DFT results

When the (001) surface plane of Hf₃CoGe₂ in Pnma, No. 62 (film thickness 5.1 Å) is calculated with DFT-r2SCAN, the surface formation energy is 1.86 J/m2.

We ran MACE-MPA-0 (machine-learned potential) on the (100) surface of MgNiIn in Pnma (17.0 Å film) and found that its surface formation energy is 0.92 J/m2.

When the (100) surface plane of ordered InP₀.₅Sb₀.₅ in C2, No. 5 (film thickness 4.4 Å) is calculated with r2SCAN+D3(BJ)-ATM+SOC (remark: doubtful: it includes the strain energy of another functional's geometry), the surface formation energy is 0.53 J/m2.

We ran EAM (force field) on the (100) surface of Ag2Cu7 in C2/m (10.4 Å film) and found that its surface formation energy is 1.21 J/m2.

When the (11-20) surface plane of Ru₃Pt₂Ni in P3m1, No. 156 (film thickness 6.8 Å) is calculated with DFT-PBEsol, the surface formation energy is 2.91 J/m2.

When the (0001) surface plane of Rh₂Cu₂Zn₃ in R-3m, No. 166 (film thickness 18.1 Å) is calculated with DFT-PBEsol, the surface formation energy is 1.63 J/m2.

When the (101) surface plane of FeIr₄Zn in P4/mmm, No. 123 (film thickness 10.5 Å) is calculated with MACE-MPA-0 (machine-learned potential) (remark: not the ground state), the surface formation energy is 2.32 J/m2.

When the (110) surface plane of WAu in Pm-3m, No. 221 (film thickness 13.6 Å) is calculated with DFT-PBEsol, the surface formation energy is 0.33 J/m2.

When the (110) surface of Ta3W2Ru in P4/mmm (9.0 Å film) is calculated with HSEsol (remark: doubtful: it includes the strain energy of another functional's geometry), the surface formation energy is 3.42 J/m2.

When the (100) surface of Ag2ZnIn in I4/mmm (6.2 Å film) is calculated with DFT-PBEsol, the surface formation energy is 0.93 J/m2.

When the (100) surface of MgNiSn2 in Cmmm (9.2 Å film) is calculated with DFT-r2SCAN, the surface formation energy is 0.86 J/m2.

We ran DFT-HSE06 on the (10-10) surface of ScZr3Ru4 in R-3m (5.3 Å film) (remark: doubtful: it includes the strain energy of another functional's geometry) and found that its surface formation energy is 2.60 J/m2.